Calculated properties

With r2SCAN+rVV10, we obtain for the reaction 1/2 H2(g) → H(surface) on W(110) slab, initially bare, with H surface coverage of 4.7 atoms per square nanometre (0.85 nm² supercell) (remark: this method missed its lab check) a mean reaction energy between zero coverage and this coverage of -0.87 eV and a coverage-averaged reaction energy, 3.5 nm⁻² → this coverage of -0.84 eV.

With HSE06 on r2SCAN geometries, we obtain for an O atom (bonded to 1 In, 1 Ga and 1 Zn; 3.69 Å from the defect) at an O vacancy (charge 0; the missing O was bonded to 1 In and 2 Ga; nearest metals Ga at 1.9 Å, In at 2.2 Å, Ga at 3.0 Å, In at 3.0 Å and Zn at 3.5 Å) in amorphous InGaZnO4 (remark: such values missed their lab check; a learned potential made the glass; includes a lasting rearrangement of the glass) a ¹⁷O quadrupolar coupling constant C_Q of 4.12 MHz.

Calculations on the reaction H2* → 2 H* on Al-terminated RuAl(100) precovered with 7.4 Al per nm² (supercell area of 1.07 nm²) with r2SCAN+rVV10//rev-vdW-DF2 (remark: the same calculation in rev-vdW-DF2 missed its lab check on clean surfaces' barriers) yield a reverse reaction barrier with respect to separately adsorbed products of 0.68 eV, an ETS − E(gas-phase reactant) of 0.70 eV and a change in transition-state energy from the clean surface, with both energies relative to the gas of -0.10 eV.

Calculations on F in place of one Al atom 2.1 Å below the Al/Ni-terminated NiAl(110) surface (F relaxes off the site) with BEEF-vdW on rescaled rev-vdW-DF2 geometries (remark: the same calculation in rev-vdW-DF2 missed its lab check on pure metals; metastable, as a structure with a displaced host atom lies over 1 eV lower) yield a F-for-Al substitutional energy with μ(F) = E(HF, gas) − ½E(H₂, gas) and μ(Al) = E(solid Al) per atom of 3.66 eV and a solute segregation energy (zero at the corresponding site 4.2 Å deep, negative where this site is more stable) of 0.16 eV.

With r2SCAN+rVV10, we obtain for the band of the N-H stretch of hydrogen-bonded NH3 bonded to Al (the higher in wavenumber of 2 such; 3 modes per cell) on AlN(0001) surface with 75% of the surface Al sites terminated by NH₂ and 25% by NH₃ (1.0 nm² surface cell) (remark: the slab has an unscreened polarization field) a mean harmonic wavenumber weighted by IR intensity of 3217 cm-1 and a harmonic frequency of the deuterated isotopologue (D replacing H) of 2347 cm-1.

With r2SCAN on r2SCAN+rVV10 geometries, we obtain for an N atom (bonded to H and 2 C, and to Al of the surface) of intact adsorbed HNEtMe on amorphous Al₂O₃ bearing 7.2 OH groups per square nanometer (surface concentration Γ = 0.90 nm⁻²) (remark: one small patch, and a learned potential made the glass; the surface is metastable, as it has a lower form) an atoms-in-molecules (AIM) charge on N in the ground state of -1.27 e, a Bader charge of N with the core hole (hole charge included) of -1.22 e and a change in adsorbate Bader electron population from the ground state to the core-hole state (overestimates electron transfer) of 0.11.

With LAK on r2SCAN geometries, we obtain for an In atom (bonded to 5 O; to 6 O without the defect; 3.95 Å from the defect) at interstitial H (charge -1; as a hydroxyl; nearest metals Ga at 2.4 Å, Ga at 2.4 Å, Ga at 2.6 Å, In at 2.9 Å and In at 3.1 Å) in amorphous In-Ga-O with In:Ga = 1:1 (remark: such values missed their lab check, which had only other elements; a learned potential made the glass; it may ionize in a larger cell; metals trap two of the electrons, and in HSE06 such forms are almost never as stable as charge +1; includes a lasting rearrangement of the glass) a quadrupole coupling constant C_Q of ¹¹⁵In of -298 MHz.

With HSE06 at r2SCAN's lattice, we obtain for a substitutional Mg impurity at the Si site complexed with a substitutional Al impurity at the Si site (Mg_Si–Al_Si) in alpha-quartz SiO₂ (C1-symmetric defect with net charge -1) an average Al–O bond length over 3 bonds to the defect Al of 1.708 Å and a bond length r(O–O) in the defect center of 1.478 Å.

With ωB97X-D3(BJ), we obtain for the gas-phase reaction MoOF4 + Si(OH)(OSiH3)3 → MoO(OH)F3 + SiF(OSiH3)3 (second reactant: a molecular model of a lone silanol; surface modeled: silica) an entropy change from separated reactants to the transition state on the singlet potential energy surface at 298 K and 1 bar of -223.1 J/(mol K) and a ZPE(TS) − ΣZPE(isolated reactants) for the singlet path of 6.8 kJ mol⁻¹.

Calculations on an Al interstitial (Alᵢ) in B-Ta₂O₅ with r2SCAN with HSE06 band edges + a polaron self-interaction correction (remark: a lower state may be missing) yield a ZPL (h⁺ capture at q = +2) of 4.03 eV, a reorganization energy for hole capture by the q = +2 defect of 0.82 eV, a mean phonon energy ħω for hole capture at q = +2 of 83 meV, a HR factor S, lower limit (h⁺ capture, charge state +2) of 9.9, a classical NMP hole-capture barrier (initial charge state +2) of 3.15 eV and a FWHM at 300 K of the luminescence from hole capture by a centre of charge +2 of 0.64 eV.

With PBEsol, we obtain for a substitutional Pt impurity at the Si site (Pt_Si) in TaSi₂ in P6₂22, No. 180 (remark: not checked against measurements) a ΔEf relative to the most stable Pt site (Ta-rich limit set by E_f = 0 for a native defect) of 0.00 eV, a ΔEf relative to the most stable Pt site (Si-rich limit set by E_f = 0 for a native defect) of 2.84 eV and a formation energy above that of the most favorable Pt site, for chemical potentials at the middle of their allowed range of 0.00 eV.

With transition-state theory on rev-vdW-DF2//r2SCAN+rVV10, we obtain for the reaction SiH(NMe2)3 → SiH(NMe2)2* + NMe2* (SiH(NMe2)3 = tris(dimethylamino)silane) on clean (111) surface of copper (supercell area 0.88 nm², p_gas = 10 Pa) (remark: this method missed its lab check on sticking probabilities; with estimated vibrations) a log10(k/s⁻¹) from the adsorbed state at 250 °C of 3.0.

With PBEsol, we obtain for vacancy-compensated Mg-doped Pca2₁ Hf₀.₅Zr₀.₅O₂, Mg on 3.12% of cation sites and vacancies on 1.56% of O sites ((001) film, -3% biaxial strain, Zr₁₆Hf₁₅MgO₆₃ SQS cell, homogeneous polarization switching via Pbcm with O crossing the cation planes) (remark: the same calculation in r2SCAN+rVV10 missed its lab check; real films switch at far lower fields) an intrinsic coercive field from the maximum slope of the switching path, forward of 17.6 MV/cm and a homogeneous-switching coercive field from the path's steepest slope, backward of 18.0 MV/cm.

Calculations on the reaction HfCp(NMe2)3 → C11H22HfN3* + H* (by C-H scission; HfCp(NMe2)3 = (cyclopentadienyl)tris(dimethylamido)hafnium) at a full inhibitor layer of C6H6 (bound by C6H6 → C6H6*; 2.5 per nm²), less one molecule per cell, on bare Ru(0001) (1.57 nm² cell, gas at 10 Pa) with transition-state theory on optB88-vdW//r2SCAN+rVV10 (remark: not checked against measurements; an unconfirmed saddle; assumes that the H is carried off; the inhibitors move aside, over an unknown barrier; with estimated vibrations) yield a base-10 logarithm of the per-site net rate in s⁻¹ at 150 °C, assuming no competing reactions of 2.6, a base-10 logarithm of the per-site net rate in s⁻¹ at 250 °C, assuming no competing reactions of 0.8 and a base-10 logarithm of the per-site net rate in s⁻¹ at 350 °C, assuming no competing reactions of -0.4.

With HSE06 on r2SCAN geometries, we obtain for an In atom (neighbours O at 2.09, 2.17, 2.21, 2.31 and 2.32 Å; H at 1.86 Å; nearest metal Ga at 2.91 Å; 1.86 Å from the defect) at interstitial H (charge -1; as H on metal; nearest metals In at 1.9 Å, In at 2.0 Å, Zn at 2.8 Å, In at 2.9 Å and Ga at 3.2 Å) in amorphous In-Ga-Zn oxide (In:Ga:Zn = 1:4:1) (remark: such values missed their lab check, which had only other elements; a learned potential made the glass; usually not the lowest form at this charge; the sign means little, as η is near 1) a quadrupole coupling constant C_Q of ¹¹⁵In of -212 MHz and an asymmetry parameter η of the electric field gradient tensor of 0.95.

Calculations on gaseous ZrCpF2⁻ (singlet, anion of: (cyclopentadienyl)difluorozirconium) with ωB97X-D3(BJ) yield a length of the shortest bond between central Zr and ligand C of 2.411 Å, a maximum Zr–C distance (central atom to ligand) of 2.589 Å, a distance from central Zr to ligand F of 1.977 Å, a narrowest Cp-Zr-F angle of 116 degrees, a largest Cp(centroid)–Zr–F angle of 128 degrees and a θ(F–Zr–F) of 115 degrees.

Calculations on the dissociation step c-CH(SiCl₃)CHCHCHCH(ad) → c-C5H5(ad) + SiCl₃(ad) on the Si-terminated (011) facet of IrSi (axis convention b < a < c) with harmonic transition-state theory on rev-vdW-DF2 (remark: this method missed its lab check on barriers) yield a base-10 logarithm of the forward reaction rate constant in s⁻¹ at 200 °C of -2.3, a base-10 logarithm of the forward reaction rate constant in s⁻¹ at 300 °C of 0.7, a base-10 logarithm of the forward reaction rate constant in s⁻¹ at 400 °C of 2.8, a log10 of the site-normalized backward rate constant in s⁻¹ at unit coverages, 300 °C of -5.8 and a log10 of the fraction of gas-phase collisions with the surface that lead to reaction at 300 °C of -3.2.

Calculations on the F⁻ + ZnCl dissociation channel of isolated ZnFCl⁻ with ωB97M-V//ωB97X-D3(BJ) (remark: not checked against measurements) yield a dissociation energy at 0 K of 2.83 eV.

Calculations on an isolated slab with 8 metal-atom layers built from bulk P42/nmc HfO₂ in the (112) orientation (-1.5% biaxially strained bare slab, indexed to a 3.6 × 3.6 × 5.2 Å cell) with r2SCAN+rVV10 (remark: not checked against measurements; it may have no barrier to the lower form; only metastable) yield an average metal–oxygen bond distance for surface O bonded to 2 cations of 2.04 Å, an average Bader charge of 2-fold coordinated surface O of -1.27 e, an average metal–oxygen bond distance for surface O bonded to 3 cations of 2.10 Å and an average Bader charge of 3-fold coordinated surface O of -1.30 e.

Calculations on the gas-phase oxidative addition Pt(CH3)2(CO) + H2 → PtH2(CH3)2(CO) with ωB97X-D3(BJ) (remark: a species has a lower, rearranged form; a species is a high-lying triplet, not what would really form) yield a hydrogen–hydrogen distance for the ruptured bond in the reaction product of 2.08 Å, a product Mayer bond order (MBO) for the broken H–H bond of 0.04, a Pt-H distance (shorter new bond in the product) of 1.57 Å, a Pt-H Mayer bond order (shorter new bond in the product) of 0.82, a Pt-H distance (longer new bond in the product) of 1.62 Å and a Pt-H Mayer bond order (longer new bond in the product) of 0.84.

With r2SCAN-D4//ωB97X-D3(BJ), we obtain for In⁺ formation with allyl radical loss by electron impact in the gas phase (e + In(C3H5) → In⁺ + C3H5 + 2e) (remark: not checked against measurements; a structure keeps a stray imaginary mode) a thermodynamic threshold (T = 0 K) of 7.72 eV.

Calculations on a Ga atom (bonded to 4 O; 3.44 Å from the defect) at an O vacancy holding one H (charge -1; as H on metal; the missing O was bonded to 2 Ga and 2 Zn; nearest metals Ga at 1.8 Å, Zn at 2.6 Å, Zn at 2.8 Å, Zn at 3.3 Å and Zn at 3.4 Å) in amorphous Ga-Zn-O with Ga:Zn = 1:2 with r2SCAN (remark: such values missed their lab check; a learned potential made the glass; metals trap two of the electrons, and in HSE06 such forms are almost never as stable as charge +1; includes a lasting rearrangement of the glass) yield a ⁷¹Ga quadrupolar coupling constant C_Q of 28.5 MHz and an asymmetry parameter η of the electric field gradient tensor of 0.69.

With RPBE//r2SCAN+rVV10, we obtain for the etch step (*N)2GeF2 + HF(g) + H2O(g) → (*N)GeF3···*NH + H2O(g) (HF adding across the Ge-N back bond, with H2O as the proton's relay; once the site has reacted with 1 HF; Ge in place of the reacting Si atom; the site also has a dative bond to *NH2) on β-Si3N4(0001) with 6.0 NH2 and 6.0 NH per nm² (1.50 nm² cell) (remark: not checked against measurements) an E_rxn (non-interacting products minus non-interacting reactants) of 0.13 eV, an energy of the separated products relative to the separated reactants for the best site found of -0.12 eV, a ΔE_rxn from isolated reactants to adsorbed products (before desorption) of -0.14 eV and a desorption energy of the gas-phase product of 0.27 eV.

With PBE0-D3(BJ)/SMD//B3LYP-D4, we obtain for the aqueous cleavage of the Si-O bond of Si(CH3)(OH)2-OSiH3 (a cluster model of a low-k organosilicate) by HF with acetic acid (reactants plus 3 explicit H2O, preformed etchant complex conc. 1 M, associative mechanism) (remark: this method missed its lab check) a Gibbs energy of activation at 25 °C taken as the largest increase from the reactants or any preceding minimum of 59.0 kJ mol⁻¹ and a log10(k_Eyring/s⁻¹) per bond at 25 °C with 1 mol/L pre-associated etchant of 2.5.

Calculations on one impact of a neutral 6.8 eV Xe atom on pristine platinum (111) surface (target at 0 K, bombarded at 45° to the normal, line of incidence 1.61 and 0.84 Å from two Pt atoms in the top surface plane, depth zero at the highest host atom, negative on the vacuum side) with r2SCAN molecular dynamics (remark: one trajectory, not a mean) yield a potential energy change at 1.3 fs of -0.06 eV, a potential energy change at 24 fs of -0.10 eV, a potential energy change at 44.4 fs of -0.11 eV, a potential energy change at 64.9 fs of -0.04 eV, a potential energy change at 85.6 fs of 0.47 eV and a potential energy change at 108.6 fs of 2.23 eV.

Calculations on B1 TaC (relaxed using the r2SCAN functional) with LAK yield a G/A (ballistic) across (001) of 0.946 ×10¹⁵ S/m², a G/A (ballistic) across (110) of 1.08 ×10¹⁵ S/m² and a G/A (ballistic) across (111) of 1.15 ×10¹⁵ S/m².

With r2SCAN+rVV10 with HSE06 band edges, we obtain for a Si interstitial (Siᵢ) in cristobalite-like GeSe₂ in I-42d, No. 122 (using elemental reference phases for the atomic chemical potentials) (remark: a lower state may be missing; not checked against measurements) a formation energy (EF = Eg/2) of 2.00 eV and a stable charge state q at midgap EF of 0.00 e.

Calculations on tetragonal Y:ZrO₂ (space group P42/nmc) with 12.5% Y on the cation sublattice, 3.12% compensating vacancies on the O sublattice and sequential dopant filling of adjacent cation layers perpendicular to the polar phase's c axis (variable-cell relaxation to zero stress, Zr₂₈Y₄O₆₂ supercell) with PBEsol (remark: the same calculation in r2SCAN+rVV10 missed its lab check; the polar phase is strongly distorted) yield an energy difference from the polar Pca2_1 phase, E − E(Pca2_1) of -31.8 meV per formula unit.

With r2SCAN, we obtain for an ordered alloy with C substituting for 1 of 32 Si atoms in Si in Fd-3m, No. 227 (electrically neutral I-43m cell of Si₃₁C, shear loading along [11-2] on (111), fully relaxed apart from the imposed shear) a true shear stress at a shear strain of 42% of 8.68 GPa.

Calculations on gaseous NiCp2 (name: bis(cyclopentadienyl)nickel) with PBE0-D3(BJ)//ωB97X-D3(BJ) (remark: the singlet is spin-contaminated, so the true gap is probably about twice this) yield a ΔE(triplet → singlet) excluding zero-point energy of 0.41 eV.

Calculations on a N interstitial (Nᵢ) in cuprite (Cu₂O) with HSE06 (remark: a lower state may be missing; spin-orbit coupling matters here, and is left out; this method missed its lab check) yield a charge-state transition level (0/+1) referenced to the VBM of 0.98 eV, a charge-state transition level (0/+1) under the CBM of 1.05 eV, a charge-state transition level (-1/0) referenced to the VBM of 1.26 eV and a charge-state transition level (-1/0) under the CBM of 0.77 eV.

With LAK on r2SCAN+rVV10 geometries, we obtain for 2H-WS₂ (space group P63/mmc) with N replacing 1.56% of the S atoms (5.7×10²⁰ cm⁻³) (layered crystal in bulk form, neutral dopant superlattice, r2SCAN+rVV10 cell parameters of the undoped host, SOC excluded) (remark: not checked against measurements) a spectral weight retained by the unfolded band at EF of 54 %, a fraction of the band's weight on nitrogen at the Fermi surface of 9.5 % and a projected weight of the undoped band on the atom to be replaced, at the Fermi surface of 0.5 %.